First-principles data

Al3GaO6 (space group R3, rhombohedral), -1% uniaxial strain along [11-20] by PET-OMAD-S (machine-learned potential) → total energy per atom referenced to zero strain 0.997 meV per atom, σ (uniaxial, tension positive) -3.609 GPa
zinc-blende SnC (space group F-43m), at 4 GPa by mBJ → calculated Eg 1.30 eV
Ge2SbScTe5 (space group P3m1, trigonal) by HSEsol → calculated Eg 0.63 eV
HfS2Se2Ti, ultrathin sheet, +0.5% uniaxial strain along a shortest lattice vector by DFT-HSE06 → calculated Eg 0.90 eV